First-principles data

| Formula | Method | Remark | 200 °C forward rate constant per site at unit coverages, log10(k/s⁻¹) | 300 °C forward rate constant per site at unit coverages, log10(k/s⁻¹) | 400 °C forward rate constant per site at unit coverages, log10(k/s⁻¹) | log₁₀(k_−1/s⁻¹), reverse step, per site with θ = 1 for each reacting adsorbate, T = 300 °C |
|---|---|---|---|---|---|---|
| elementary step MoCl<sub>5</sub>* + H* → MoCl<sub>4</sub>* + HCl* on hexagonal MoSi<sub>2</sub>(10-11) with Si termination | harmonic transition-state theory on RPBE//rev-vdW-DF2 | the surface itself rearranges; the saddle is only one stage's, and another may be higher; DFT didn't follow the whole path | 0.7 | 3.1 | 4.9 | 4.8 |